[r²SCAN] monoclinic C13H11Br2N2Sb (space group Cm), biaxially strained by -1% in the (001) plane (remark: doubtful: the cell may not be fully relaxed): directionally averaged hole effective mass (harmonic mean) = 4.377 m_0